- PdPt6Ge [Fmmm, #69]: r2SCAN meta-GGA reflectance at 450 nm 62 %, reflectance at 550 nm 67 %, reflectance at 633 nm 70 %, reflectance at 650 nm 71 %
- KCuFe(PO4)2 [P21/c, #14]: r²SCAN+U Néel transition temperature 33 K, MFA critical temperature Tc 70 K, θCW -89 K, spin-wave bandwidth 28 meV, spin-wave velocity vsw (maximum) 4.0 km/s, minimum spin-wave velocity 1.3 km/s
- Y4Co3 [R-3m, #166]: r2SCAN meta-GGA maximum integrated spin magnetization within an atomic sphere 1.38 μ_B
- MnZn2Al [P4/mmm, #123]: r2SCAN meta-GGA V/N 13.8 Å3/atom